Simulation summary

Q: What does DFT (r2SCAN) give for an Al_C center in BC8 C (1 in 32)?
A: The net spin moment of the cell is 1 μB and the largest spin moment on one atom is 0.331 μB.